hexagonal manganese monoantimonide; r2SCAN meta-GGA; magnetization M: 1.86 μB/atom [measured: saturation moment per atom = 1.76 μB (NiAs type)]
silicon(IV) oxide (I4/mcm, #140); r2SCAN+rVV10; formation enthalpy: -2.61 eV atom⁻¹ [measured: SiO2 (low quartz, P3121): formation enthalpy = -910.86 kJ/mol (298.15 K, fluorine combustion calorimetry)]
sodium lithium fluoride (Na₆LiF₇) (R3̄, #148); DFT (PBE); theoretical Eg (direct): 6.28 eV
intermetallic LiNi₄In (F4̄3m, #216); DFT (PBEsol); formation enthalpy: -0.11 eV atom⁻¹
intermetallic Mg₃Zr₅Ni₂Cd₂ (F4̄3m, #216); the learned potential PET-OMATPES, at its own relaxed structure and not DFT's; volume after relaxation with a machine learning potential: 20.45 Å³/atom; ML-potential energy of formation for structures optimised with the same potential: -0.214 eV atom⁻¹; ΔE_MLIP vs. competing phases (all phases MLIP-relaxed): 20 meV atom⁻¹
TaNbS₂Cl₆ (Cc, #9); HSE06 hybrid DFT; theoretical Eg (direct): 2.04 eV
TaVC2 (P4/mmm); r2SCAN meta-GGA; average volume per atom: 10.3 Å³/atom
CuPN2 (I-42d); r2SCANh; average volume per atom: 9.5 Å³/atom